DFT results

In4CdP4S (space group R3m) by r2SCAN+rVV10 → single-axis rms displacement u_rms (Cd, 0 K) 0.046 angstrom, single-axis rms displacement u_rms (In, 0 K) 0.041 angstrom, single-axis rms displacement u_rms (P, 0 K) 0.050 angstrom, single-axis rms displacement u_rms (S, 0 K) 0.053 angstrom
IrSnSr2O6 (space group P21/c) by r2SCAN shifted to the HSE06 gap → direct absorption coefficient at 589 nm 32 per μm
Ba2CaAl (space group Imm2) by DFT (r2SCAN) → absolute value of eQV_zz/h at the aluminum nucleus 4.28 MHz, highest ν_NQR(Al) 1.28 MHz
La5In2 (space group Ibam) by DFT (r2SCAN) → indium electric field gradient (V_zz) 3.10 ×10²¹ V/m², In quadrupolar asymmetry parameter η_Q 0.44, absolute value of eQV_zz/h at the indium nucleus 57.8 MHz, highest ν_NQR(In) 9.48 MHz
MoTl6Br12 (space group P-1) by r2SCAN+rVV10 → DOS(E_F) 0.21 per eV per atom
AuPdMg2 (space group P4/mmm), Au-197 Mossbauer data by DFT (r2SCAN) → quadrupole splitting ΔE_Q of Au 0.97 mm/s, gold electric field gradient (V_zz) 9.12 ×10²¹ V/m², Au quadrupolar asymmetry parameter η_Q 0.00
RbTeF6 (space group R-3m) by DFT (r2SCAN) → average electron effective mass 5.80 m₀
VAgCaO4 (space group Pnma), 300 K by DFT (r2SCAN) → κ_L,a 2.6 W m⁻¹ K⁻¹, κ_ph ∥ b 1.7 W m⁻¹ K⁻¹, lattice thermal conductivity along the c axis 1.6 W m⁻¹ K⁻¹